formula & space group & system & theory & remark & electron affinity [eV] \\
\hline
SnBiSbTe4 & - & neutral Sn-on-Sb antisite in a sheet, 28-atom cell & HISS & doubtful & 5.25 \\
(010)-oriented MgCdSSe surface & Pm & film 18.7 angstroms in thickness & r²SCAN & - & 3.90 \\
(001)-oriented orthorhombic antiperovskite Sr$_3$SiO surface & - & film 14.1 angstroms in thickness & HSE & - & 1.46 \\
MgCdS2 & Pmmn & (010) surface, 15.9 Å film & MS2 & - & 3.74 \\